trigonal Pt2Al3 in #164, unsupported Ø 0.62 nm nanowire with [0001] axial orientation, made, 10 atoms per unit cell, composition Al6Pt4; PBEsol on rescaled r2SCAN geometries (remark: not checked against measurements); energy ΔE above the bulk crystalline phase (T = 0 K) 1.174 eV atom⁻¹; excess energy per unit nominal surface area at 0 K 1.85 J/m^2